LAK with a full core hole on r2SCAN geometries gives an O atom (neighbours Ga at 1.88 Å (which has 4 O), In at 2.09 Å (5 O), In at 2.13 Å (5 O); 2.59 Å from the defect) at an O vacancy (charge +2; the missing O was bonded to 4 In; nearest metals In at 2.1 Å, In at 2.2 Å, In at 2.4 Å, In at 2.7 Å and In at 3.2 Å) in amorphous indium-gallium oxide (2:1 In:Ga) (spectrum broadened by 1 eV, photon energies calibrated using the experimental ZnO peak) (remark: such values missed their lab check; a learned potential made the glass) an O K-edge absorption threshold (taken at a cross-section of 0.25 Mb) of 531.25 eV, an O K-edge XAS centroid (528–548 eV) of 538.37 eV, an oxygen K-edge absorption peak energy (1st of 5 peaks) of 533.7 eV, an O K-edge absorption peak energy (2nd of 5 peaks) of 535.6 eV, an energy of the 3rd of 5 peaks in the O K-edge XAS spectrum of 537.2 eV and a location of the 4th of 5 maxima in the O K-edge absorption cross-section of 539.8 eV.